{"formula": "Al(CH3O)I* → AlI* + CH3O* step on Al-terminated D0₂₃ ZrAl3(110)", "xc": "RPBE//rev-vdW-DF2", "activation barrier from the adsorbed reactant [eV]": 0.77}
{"formula": "the reaction CCHCH2O* → CH2CHC* + O* on Pt(111)", "xc": "RPBE//rev-vdW-DF2", "activation barrier from the adsorbed reactant [eV]": 1.17}
{"formula": "reaction Al(CH3)2Cl* → Al(CH3)Cl* + CH3* on Al-terminated RuAl(100) whose surface already holds 6.5 CH3 per nm²", "case": "1.07 nm² cell", "xc": "optB88-vdW//rev-vdW-DF2", "remark": "the same calculation in rev-vdW-DF2 missed its lab check on clean surfaces' barriers; an adsorbed state may be short-lived; the saddle has no imaginary mode on a rigid slab; the layer rearranges into a higher form than its reference, and a lower one may exist", "activation barrier from the adsorbed reactant [eV]": 1.49}
{"formula": "reaction chd* → cyclo[CH2CHCHCHCHCH]* + H* on Rh(111) precovered with 1.9 acac per nm²", "case": "1.57 nm² cell, acac: acetylacetonate, chd: 1,3-cyclohexadiene", "xc": "optB88-vdW//rev-vdW-DF2", "remark": "the same calculation in rev-vdW-DF2 missed its lab check on clean surfaces' barriers", "activation barrier from the adsorbed reactant [eV]": 0.43}
{"formula": "the reaction CHCHCH* → C2H2* + CH* on Co(0001)", "xc": "optB88-vdW//rev-vdW-DF2", "remark": "the same calculation in rev-vdW-DF2 missed its lab check; the saddle has no imaginary mode on a rigid slab; DFT didn't follow the whole path", "activation barrier from the adsorbed reactant [eV]": 0.70}
{"formula": "reaction Co(tmeda)Cl2* → CoCl2* + tmeda* on Co/Si-terminated CoSi(100) precovered with 20.5 Co per nm²", "case": "1.56 nm² cell, tmeda: tetramethylethylenediamine", "xc": "RPBE//rev-vdW-DF2", "remark": "may include the slab's own magnetism; an adsorbed state may be short-lived; it may split as it lands; only an estimate, as no saddle converged; the top lies below the separated reactants or products", "activation barrier from the adsorbed reactant [eV]": -0.09}
{"formula": "the reaction CHC(O)CO* → CHC(C)O* + O* on Ir(100)", "xc": "r2SCAN+rVV10//rev-vdW-DF2", "remark": "the same calculation in rev-vdW-DF2 missed its lab check", "activation barrier from the adsorbed reactant [eV]": 0.90}
{"formula": "elementary step cyclo[CH(SiCl3)CHCHCHCH]* → cyclo[CH(SiCl2)CHCHCHCH]* + Cl* on Si-terminated HfSi (210), axes b < c < a", "xc": "RPBE//rev-vdW-DF2", "remark": "the reactant is unbound in this method, so this means little", "activation barrier from the adsorbed reactant [eV]": 0.78}
{"formula": "dissociation of adsorbed (CH3)3CN into adsorbed CH3C(CH2)(CH3)N and H on N-covered, Si-terminated tetragonal MoSi2(112) (7.3 N nm⁻²)", "case": "1.24 nm² cell", "xc": "optB88-vdW//rev-vdW-DF2", "remark": "the same calculation in rev-vdW-DF2 missed its lab check on clean surfaces' barriers; the surface itself rearranges; an adsorbed state may be short-lived; the layer has a lower arrangement that the search missed; may include a further rebuilding of the surface", "activation barrier from the adsorbed reactant [eV]": 1.82}
{"formula": "the reaction AlH3(N(CH3)3)* → AlH2(N(CH3)3)* + H* on Al/Ni-terminated NiAl(110) precovered with 2.1 PF3 per nm²", "case": "0.94 nm² cell", "xc": "optB88-vdW//rev-vdW-DF2", "remark": "the same calculation in rev-vdW-DF2 missed its lab check on clean surfaces' barriers", "activation barrier from the adsorbed reactant [eV]": 0.11, "energy of the transition state relative to the gas-phase reactant [eV]": -1.97, "energy of the transition state less that on the clean surface, both relative to the gas [eV]": -0.26}
{"formula": "the reaction CH3CH(CH3)OH* → CH3C(CH3)OH* + H* on Mo(110) precovered with 10.7 F per nm²", "case": "1.12 nm² cell", "xc": "RPBE//rev-vdW-DF2", "remark": "the layer has a lower arrangement that the search missed; the barrier may be too high, as the path starts above the reactants' lowest state; the barrier may be too low, as DFT didn't follow the whole path", "activation barrier from the adsorbed reactant [eV]": 1.71}
{"formula": "reaction tmm* → CH2C(CH)CH2* + H* on Hf/N-terminated HfN(100)", "case": "tmm: trimethylenemethane", "xc": "rev-vdW-DF2", "remark": "this method missed its lab check", "activation barrier from the adsorbed reactant [eV]": 1.57}
{"formula": "reaction Ni(tmeda)(C2H5)Cl* → Ni(tmeda)(C2H4)Cl* + H* on Al-terminated Ni2Al3(10-11)", "case": "tmeda: tetramethylethylenediamine", "xc": "rev-vdW-DF2", "remark": "this method missed its lab check; a bond is so stretched that an adsorbate may be little more than its pieces; a pose with a barely broken bond is lower; further bonds break past the saddle", "activation barrier from the adsorbed reactant [eV]": 1.46}
{"formula": "reaction N2O* → N2* + O* on Ru(0001) precovered with 2.9 TMM per nm²", "case": "1.02 nm² cell, tmm: trimethylenemethane", "xc": "optB88-vdW//rev-vdW-DF2", "remark": "the same calculation in rev-vdW-DF2 missed its lab check on clean surfaces' barriers; the saddle has no imaginary mode on a rigid slab; the saddle is mainly another motion than the bond's breaking", "activation barrier from the adsorbed reactant [eV]": 0.21, "reverse activation barrier from the separately adsorbed products [eV]": 2.81, "energy of the transition state relative to the gas-phase reactant [eV]": -0.83, "energy of the transition state less that on the clean surface, both relative to the gas [eV]": 0.34}
{"formula": "TaBr* → Ta* + Br* on Al3Ta(110), Al termination, C precoverage 9.3 nm⁻²", "case": "1.4 nm² cell", "xc": "rev-vdW-DF2", "remark": "this method missed its lab check on clean surfaces' barriers; the surface itself rearranges; an adsorbed state may be short-lived; the layer has a lower arrangement that the search missed; the search may have missed a lower arrangement of the layer; may include a further rebuilding of the surface", "activation barrier from the adsorbed reactant [eV]": 1.42}
{"formula": "the reaction SiCl2I* → SiCl2* + I* on Sc/Si-terminated ScSi(010) (axes c < a < b)", "xc": "RPBE//rev-vdW-DF2", "remark": "further bonds break past the saddle", "activation barrier from the adsorbed reactant [eV]": 0.09}
{"formula": "the reaction Si3H8* → SiH3SiH2SiH2* + H* on Ru/Si-terminated CsCl-type RuSi(110) precovered with 7.2 Cl per nm²", "case": "0.97 nm² cell", "xc": "RPBE//rev-vdW-DF2", "remark": "the surface itself rearranges; the layer rearranges into a higher form than its reference, and a lower one may exist; it may split as it lands; the barrier may be too high, as the path starts above the reactants' lowest state; the saddle has no imaginary mode on a rigid slab; the saddle is mainly another motion than the bond's breaking; the top lies below the separated reactants or products", "activation barrier from the adsorbed reactant [eV]": 1.30}
{"formula": "Al(CH3CH(CH2)CH3)3I* ⟶ Al(CH3CH(CH2)CH3)3* + I* over Al/Cu-terminated η2-CuAl(001) (cell axes b < c < a)", "xc": "optB88-vdW//rev-vdW-DF2", "remark": "the same calculation in rev-vdW-DF2 missed its lab check", "activation barrier from the adsorbed reactant [eV]": 0.18}
{"formula": "reaction Sc(N(CH3)2)3* → Sc(CH3NCH2)(N(CH3)2)2* + H* on Al/Sc-terminated Al3Sc(111) precovered with 5.4 C2H5 per nm²", "case": "2.03 nm² cell", "xc": "optB88-vdW//rev-vdW-DF2", "remark": "the same calculation in rev-vdW-DF2 missed its lab check on clean surfaces' barriers; the barrier may be too high, as the path starts above the reactants' lowest state", "activation barrier from the adsorbed reactant [eV]": 1.24, "energy of the transition state relative to the gas-phase reactant [eV]": 0.04}
{"formula": "the reaction Si2Cl6* → SiCl2SiCl3* + Cl* on Si-terminated CoSi2(111) precovered with 5.4 CH2CHCH2 per nm²", "case": "1.12 nm² cell", "xc": "RPBE//rev-vdW-DF2", "remark": "the surface itself rearranges; the barrier may be too high, as the path starts above the reactants' lowest state; the layer rearranges into a higher form than its reference, and a lower one may exist; the barrier may be too low, as DFT didn't follow the whole path; the reactant is unbound in this method, so this means little", "activation barrier from the adsorbed reactant [eV]": 1.65}
{"formula": "reaction SiH3CH3* → CH3* + SiH3* on Ni-terminated δ-Ni2Si(100) (axes b < a < c) precovered with 5.7 Cl per nm²", "case": "1.05 nm² cell", "xc": "RPBE//rev-vdW-DF2", "remark": "the layer rearranges into a higher form than its reference, and a lower one may exist; the barrier may be too low, as DFT didn't follow the whole path", "activation barrier from the adsorbed reactant [eV]": 1.48, "reverse activation barrier from the separately adsorbed products [eV]": 1.01, "energy of the transition state relative to the gas-phase reactant [eV]": 0.95}
{"formula": "reaction Co(CH3N(CH2)CH2CH2N(CH3)CH3)* → Co* + CH3N(CH2)CH2CH2N(CH3)CH3* on Al/Co-terminated CoAl(110) precovered with 4.4 AlCl per nm²", "case": "0.91 nm² cell", "xc": "RPBE//rev-vdW-DF2", "remark": "a lower path may have been missed; DFT didn't follow the whole path", "activation barrier from the adsorbed reactant [eV]": 1.39, "reverse activation barrier from the separately adsorbed products [eV]": 1.33}
{"formula": "reaction Ni(iPr-amd)2* → Ni(iPr-amd)* + iPr-amd* on Ni/Si-terminated NiSi(010) (axes b < a < c)", "case": "iPr-amd: N,N'-diisopropylacetamidinate", "xc": "r2SCAN+rVV10//rev-vdW-DF2", "remark": "the same calculation in rev-vdW-DF2 missed its lab check; the surface itself rearranges", "activation barrier from the adsorbed reactant [eV]": 0.32}
{"formula": "reaction SiH3Cl* → SiH3* + Cl* on Si-terminated MnP-type RhSi(011) (axes b < a < c) precovered with 8.8 Cl per nm²", "case": "1.58 nm² cell", "xc": "rev-vdW-DF2", "remark": "this method missed its lab check on clean surfaces' barriers", "activation barrier from the adsorbed reactant [eV]": 1.49, "reverse activation barrier from the separately adsorbed products [eV]": 1.83, "energy of the transition state relative to the gas-phase reactant [eV]": 1.22}